Calculated properties

Compound & Case & Functional & Remark & Thermochemical onset at 0 K [eV] \\
\hline
the gas-phase dissociative ionization e⁻ + Zr(NH2)2(NMe2)2 → Zr(NH2)(NMe2)2 + NH2⁺ + 2 e⁻ & - & ωB97M-V//ωB97X-D3(BJ) & not checked against measurements & 15.39 \\
gas-phase dissociative electron attachment e⁻ + c-C4H3F5 → C4H2F5⁻ (SMILES FC1[CH]C(F)(F)C1(F)F) + H & parent molecule: 1,1,2,2,3-pentafluorocyclobutane & B2GP-PLYP-D3(BJ)//ωB97X-D3(BJ) & not checked against measurements & 1.66 \\
capture of a free electron by vapor-phase IrF(CO)3 with dissociation to IrF(CO)2⁻ + CO & - & B2GP-PLYP-D3(BJ)//ωB97X-D3(BJ) & not checked against measurements & -0.52 \\
gas-phase dissociative electron attachment e⁻ + Te(tBu)F → Te(tBu) + F⁻ & - & PBE0-D3(BJ)//ωB97X-D3(BJ) & not checked against measurements & 0.30 \\